Simulation summary

compound  symmetry  functional  theoretical E_gap [eV]
Hg2W3MoSe6S2  R-3m  HSE06  0.61
NaNbO2  P6_3/mmc, hexagonal  HSE06  2.28
F6NO2Sb  Cmmm, orthorhombic  r2SCAN+rVV10  4.30
Al2B2O12Zr3  R-3, rhombohedral  HSE06  4.80
K8Bi3Ta5O24  R-3m  G0W0 with spin-orbit coupling  3.20
GaLuO3  P6_3cm, hexagonal  r2SCAN  3.35
C6In4Te5  P3m1, trigonal  HSE06  0.10
O6Pt2Sn  P2/m, monoclinic  HSE06  3.25
CaNbO6Ta  P3, trigonal  r2SCANh  5.36
C2Li2Pt  P-3m1, trigonal  HSE06  0.52
F6KMg2Na  Fm-3m, cubic  HSE06  8.86
Tl3LaS3  R-3  DD-RSH-CAM with spin-orbit coupling  2.25
CeO16Sn7  P2_1/c, monoclinic  HSE06  3.13
CaMo2O7  P2_1, monoclinic  r2SCANh  4.94
BaLaS4Sc2Se2Tl  Cc, monoclinic  r2SCAN  1.72
LiInGaAsTe2  Imm2  DD-r2SCANH with spin-orbit coupling  1.33